Calculations on Ge3As4 in P-43m with rev-vdW-DF2 yield a V/N of 24.1 Å^3/atom.

Calculations on orthorhombic In3GaAs3Sb in Pmm2 with BEEF-vdW yield a V/N of 30.3 Å^3/atom.